Calculated properties

When FeRh₃ (I4/mmm) is calculated with DFT-r2SCAN, the volume is 13.5 Å³ per atom.